Computed values

According to HSE, ScBiAl2O6 [R3, rhombohedral] (remark: doubtful: it includes the strain energy of another functional's geometry) has an energy of mixing from BiAlO3 and ScAlO3 in the R3c structure of 45.12 meV/atom.